Calculated properties

Task: estimate the transition-state theory on rev-vdW-DF2//r²SCAN+rVV10 result for pentakis(dimethylamido)tantalum adsorbed on a full inhibitor layer of aniline (bound by aniline → C6H6N* + ½ H2; 1.9 per nm²), less one molecule per cell, on bare Ru(0001) slab (1.57 nm² cell, gas at 10 Pa) (remark: not checked against measurements; with estimated vibrations).
Answer: base-10 logarithm of the equilibrium fractional coverage of the intact adsorbate at 250 °C, without reactions -6.3

Task: estimate the transition-state theory on optB88-vdW//r²SCAN+rVV10 result for tricarbonyl(2,3-dimethylbutadiene)ruthenium adsorbed on a full inhibitor layer of butylphosphonic acid (bound by BuPO3H2 + OH* → PC4H10O3* + H2O; 3.4 per nm²), less one molecule per cell, on a-SiO2 with an OH site density of 4.1 sites/nm² (1.45 nm² cell, gas at 10 Pa) (remark: not checked against measurements; one patch of a glass that a learned potential made; the slab has a lower form; with estimated vibrations).
Answer: base-10 logarithm of the equilibrium fractional coverage of the intact adsorbate at 250 °C, without reactions -4.2

Q: What does transition-state theory on ωB97M-V//r²SCAN+rVV10 give for tricarbonyl(trimethylenemethane)ruthenium adsorbed on a full inhibitor layer of dichlorodimethylsilane (bound by SiMe2Cl2 + H* → SiC2H6Cl* + HCl; 2.6 per nm²), less one molecule per cell, on non-crystalline Si3N4 with 4.3 surface NH2 and 4.3 surface NH per square nanometer (1.16 nm² cell, gas at 10 Pa) (remark: not checked against measurements; one patch of a glass that a learned potential made; the slab has a lower form; with estimated vibrations)?
A: The base-10 logarithm of the equilibrium fractional coverage of the intact adsorbate at 250 °C, without reactions is -8.2.

Task: estimate the transition-state theory on rev-vdW-DF2//r²SCAN+rVV10 result for MoCl5 adsorbed on a full inhibitor layer of pyridine (bound by pyridine → C5H4N* + ½ H2; 4.7 per nm²) on bare W(110) slab (1.48 nm² cell, gas at 10 Pa) (remark: not checked against measurements; each molecule is taken to wait as the bound ion; the adsorbed precursor is ionized, so this holds only at about one per cell; with estimated vibrations).
Answer: base-10 logarithm of the equilibrium fractional coverage of the intact adsorbate at 400 °C, without reactions -0.6

Task: estimate the transition-state theory on ωB97M-V//r²SCAN+rVV10 result for TiCl4 adsorbed on a-Al2O3 with an OH site density of 7.2 sites/nm² (1.11 nm² cell, gas at 10 Pa) (remark: not checked against measurements; one patch of a glass that a learned potential made; the slab has a lower form).
Answer: base-10 logarithm of the equilibrium fractional coverage of the intact adsorbate at 250 °C, without reactions 0.0